First-principles data

formula & case & method & remark & log10 of the complex formation constant at 25 °C & ΔG°_rxn(25 °C) [kJ mol⁻¹] \\
\hline
aqueous ligand exchange [Mn(H$_{2}$O)$_{6}$]³⁺ + C$_{2}$H$_{6}$O$_{7}$P$_{2}$²⁻ → [Mn(C$_{2}$H$_{6}$O$_{7}$P$_{2}$)(H$_{2}$O)$_{4}$]⁺ + 2 H$_{2}$O & ligand, in any protonation state: 1-hydroxyethane-1,1-diphosphonate & ωB97M-V/SMD//B3LYP-D4 with 12 explicit outer waters & this method missed its lab check; the method's mean absolute error on like measurements is 2.5 log units & 10.6 & -60.6 \\